{"formula": "dried a-SiO2 with strained, exposed Si atoms and 1.4 free OH groups per nm²", "case": "C atom (in C9H17N2Zr; bonded to 3 H and N; one of 4 alike) of reacted ZrCp(NMe2)3 (split into C9H17N2Zr (on O) and C2H6N (on Si)), coverage 0.69 × 10¹⁴ cm⁻²", "xc": "PBEsol ΔSCF on r2SCAN+rVV10 geometries", "remark": "not checked against measurements; one small patch, and a learned potential made the glass; the surface is metastable, as it has a lower form; other products may be lower", "C 1s core-level shift relative to C bonded to 3 H and N in gas-phase ZrCp(NMe2)3 [eV]": 0.11}
{"formula": "Pt2Si", "sg": "I4/mmm", "case": "random substitution of platinum by silicon, c = 6.1/100 per lattice site, or 9% relative to Pt sites only", "xc": "PBEsol", "remark": "even the perfect host changes shape in PBEsol, so it may not keep this structure; many defects may have changed form on relaxing; a cell changed shape, which a film might not allow", "density ρ [g/cc]": 14.0, "volume dilatation referred to a perfect lattice of as many sites (uncertain by no less than 0.5 percentage points) [%]": 0.6}